crystal; case; functional; remark; result
4H-silicon carbide; complex of Mg substituting for Si and the O interstitial (Mg_{Si}–O_{i}), 4H polytype, charge 0, on the C site with 4 Si at 1.88 to 1.90 Å and the Si site with 4 C at 1.88 to 1.89 Å, atom: Mg with 1 O at 1.97 Å and 4 C at 2.03 to 2.41 Å, part of the defect; PBEsol ΔSCF on r2SCAN geometries; "such values missed their lab check, which had only other elements; the frozen core may make Mg's shifts 10 to 20% too large"; Mg 2p core-level shift with respect to Mg_Si in the -2 charge state 1.60 eV
MgO (magnesium oxide); Pt substituting for Mg (PtMg), charge -2, atom: Mg with 4 O at 1.98 to 2.17 Å and 1 Pt at 2.34 Å, 2.3 Å from the defect; r2SCAN ΔSCF; "such values missed their lab check, which had only other elements; the frozen core may make Mg's shifts 10 to 20% too large"; "Mg 2p core-electron binding energy shift (ΔCEBE) relative to the pristine lattice -1.29 eV; initial-state component of the magnesium 2p XPS chemical shift, referenced to the defect-free host -0.91 eV; final-state contribution to the Mg 2p core-level shift relative to the perfect crystal -0.38 eV"
bixbyite indium oxide; complex of Hf substituting for In and Mg substituting for In (HfIn–MgIn), charge 0, on the In site with 6 O at 2.13 to 2.23 Å and the In site with 6 O at 2.18 Å, atom: Mg with 6 O at 2.11 to 2.25 Å, part of the defect; HSE06 ΔSCF on r2SCAN geometries; "such values missed their lab check, which had only other elements; the frozen core may make Mg's shifts 10 to 20% too large"; Mg 2p core-level shift with respect to Mg_In in the -1 charge state 0.54 eV
GaAs (gallium arsenide); complex of Mg substituting for Ga and Si substituting for Ga (MgGa–SiGa), charge 0, atom: Mg with 4 As at 2.53 to 2.57 Å, part of the defect; HSE06 ΔSCF on r2SCAN geometries; "such values missed their lab check, which had only other elements; one k-point can split like atoms by about 0.3 eV; the frozen core may make Mg's shifts 10 to 20% too large"; Mg 2p core-level shift with respect to Mg_Ga in the -1 charge state 0.31 eV